Calculated properties

We ran DFT-r2SCAN on a Ge vacancy near the interface of SiO2 on Si0.75Ge0.25(001) strained to Si (6.3 Å into the Si0.75Ge0.25 from interface 1, at a site bonded to 1 Ge + 3 Si) (remark: one site in one model; shallow levels aren't counted; a nearby site is lower; a lower state of another sort isn't counted) and found that its stable charge state at the VBM of Si0.75Ge0.25 is 0.00 e and its charge state with the lowest formation energy for E_F at the CBM of Si0.75Ge0.25 is -2 e.